Within DFT-HSE06, Nb₃AlN₂ in P6₃/mmc (ε_biax = -2% in the (0001) plane) is found to have a density of states within about 0.4 eV of the Fermi level of 0.519 states/eV per atom, an energy relative to the unstrained cell of 10.67 meV/atom and a mean in-plane stress, positive in tension of -0.676 GPa. Within PBEsol+SOC, BaLaP₂O₈ in P3̄m1 is found to have a density of states within about 0.4 eV of the Fermi level of 0.782 states/eV per atom. Within DFT-PBEsol, Lu₆P₃As₂Bi in C2/m is found to have a density of states within about 0.4 eV of the Fermi level of 0.157 states/eV per atom. TaS2 in P-6m2 (on the lattice of TaSe2) was studied in r2SCAN+D3(BJ), where its density of states within about 0.4 eV of the Fermi level equals 0.654 states/eV per atom. V₁₂Cu₃Ni in I4/mmm (fixed Ti₁₂Cu₃Ni cell) was studied in DFT-PBEsol, where its density of states within about 0.4 eV of the Fermi level equals 1.582 states/eV per atom. TaSn₃S₂Se₆ in P3m1 (P = 1.5 GPa) was studied in rev-vdW-DF2, where its density of states within about 0.4 eV of the Fermi level equals 0.236 states/eV per atom. As₁₀Te₃ in R3̄m (P = 3 GPa) was studied in DFT (LDA), where its density of states within about 0.4 eV of the Fermi level equals 0.200 states/eV per atom. AuAgPd₆In₄ in P3m1 was studied in DFT-PBEsol, where its density of states within about 0.4 eV of the Fermi level equals 0.355 states/eV per atom. Within DFT-r2SCAN, Hf₂SnV₂Te₁₀ in P3̄m1 is found to have a density of states within about 0.4 eV of the Fermi level of 0.496 states/eV per atom, a spin polarisation near the Fermi level of 46.83 % and a largest spin moment on one atom of 1.728 μB. Within DFT-r2SCAN, SiCoGe in Pnma is found to have a density of states within about 0.4 eV of the Fermi level of 0.569 states/eV per atom. ScAl₂GeNO in R3̄m was studied in DFT-PBEsol, where its density of states within about 0.4 eV of the Fermi level equals 0.474 states/eV per atom. Within DFT-r2SCAN, HfZr2CrC4 in P-1 (P-1 order) is found to have a density of states within about 0.4 eV of the Fermi level of 0.277 states/eV per atom, a spin polarisation near the Fermi level of 55.54 %, a largest spin moment on one atom of 2.183 μB and an energy relative to the C2/m order of 9.269 meV/atom. Within TASK, CrGa in I4̄m2 is found to have a density of states within about 0.4 eV of the Fermi level of 0.349 states/eV per atom and a largest spin moment on one atom of 3.621 μB. Within DFT-HSE06, IrSnTe₄ in C2 is found to have a density of states within about 0.4 eV of the Fermi level of 0.341 states/eV per atom. Within r2SCAN-L, HfZr₃Se₆Te₂ in P3m1 is found to have a density of states within about 0.4 eV of the Fermi level of 0.199 states/eV per atom. Mo₃GaC₂ in P6₃/mmc was studied in HISS, where its density of states within about 0.4 eV of the Fermi level equals 0.523 states/eV per atom. Within DFT-PBEsol, ZrTi₃B₂ in Cm is found to have a density of states within about 0.4 eV of the Fermi level of 0.844 states/eV per atom. Within DFT-PBEsol, Mg₅Pt₆Al in Immm is found to have a density of states within about 0.4 eV of the Fermi level of 0.226 states/eV per atom, a shear modulus (Hill average) of 73.62 GPa, a Young's modulus (Hill average) of 189.4 GPa, a Poisson's ratio (Hill average) of 0.286, a longitudinal speed of sound in a polycrystal of 4.511 km/s and a transverse speed of sound in a polycrystal of 2.468 km/s. Within vdW-DF-cx, HfZrSe₂Te₂ in P3̄m1 (ε_biax = -1% in the (0001) plane) is found to have a density of states within about 0.4 eV of the Fermi level of 0.251 states/eV per atom. Within DFT-PBEsol, BaFeCoP₂ in F222 is found to have a density of states within about 0.4 eV of the Fermi level of 0.553 states/eV per atom and an energy relative to the I-4m2 order of 0.550 meV/atom. TiSiGe in P2/c (ε_biax = -3% in the (010) plane) was studied in optB88-vdW, where its density of states within about 0.4 eV of the Fermi level equals 0.380 states/eV per atom. Within DFT-r2SCAN, AuSe in C2/c is found to have a density of states within about 0.4 eV of the Fermi level of 0.267 states/eV per atom. Sn4Zn4Se7Te in P3m1 was studied in MS-PBEl, where its density of states within about 0.4 eV of the Fermi level equals 0.236 states/eV per atom. LiZrNiIn in P4₂22 was studied in DFT-HSE06, where its density of states within about 0.4 eV of the Fermi level equals 0.370 states/eV per atom. Within DFT-r2SCAN, Ti₅CrMn₆ in Immm (P = 2.5 GPa) is found to have a density of states within about 0.4 eV of the Fermi level of 0.926 states/eV per atom. Within DFT-r2SCAN, TiRu₆Si₅ in Cmmm is found to have a density of states within about 0.4 eV of the Fermi level of 0.166 states/eV per atom. Ta3W13 in Amm2 was studied in DFT-PBEsol, where its density of states within about 0.4 eV of the Fermi level equals 0.408 states/eV per atom. Ti3Se5 in C2/c was studied in DFT-PBEsol, where its density of states within about 0.4 eV of the Fermi level equals 0.631 states/eV per atom. PuAl in P4/mmm was studied in PBEsol+D3(BJ)-ATM, where its density of states within about 0.4 eV of the Fermi level equals 1.872 states/eV per atom, its spin polarisation near the Fermi level equals 45.81 %, its highest zone-centre vibration of the computed cell equals 317.2 cm⁻¹ and its largest spin moment on one atom equals 4.214 μB. Within DFT-HSE06, Ca₃Ni₇SiGe in R3m is found to have a density of states within about 0.4 eV of the Fermi level of 0.361 states/eV per atom. Zn2In2GaGe in P1 was studied in r2SCAN+SOC, where its density of states within about 0.4 eV of the Fermi level equals 0.328 states/eV per atom. Within DFT (LDA), Mo₂Sn₂S₇Se in P3m1 (P = 1 GPa) (remark: doubtful: the average over energy may be far from the value at the Fermi level itself, and can even change the other way) is found to have a density of states within about 0.4 eV of the Fermi level of 0.386 states/eV per atom.